At the r2SCAN level, a V_O defect in the vicinity of the interface between Al2O3 and the Ga-terminated (001) surface of GaAs (0.1 Å into the amorphous Al2O3 from interface 2, the lower cation-terminated (001) face of GaAs against Al2O3, at a site bonded to 1 Al + 2 Ga) (remark: one site in one model; a lower structure may be missing; the same calculation in HSE06 missed its lab check) shows an Et − Ev (+2/0), GaAs of 0.02 eV.